{"compound": "C11H20Cl3NO3", "space_group": "P21", "method": "HSE", "calculated direct gap Eg^dir [eV]": 5.78, "calculated band gap including spin-orbit coupling [eV]": 5.78}
{"compound": "Rb8As2Te", "space_group": "Immm", "method": "HSE", "calculated direct gap Eg^dir [eV]": 0.96, "calculated band gap including spin-orbit coupling [eV]": 0.82, "calculated minimum direct band gap with spin-orbit coupling [eV]": 0.95}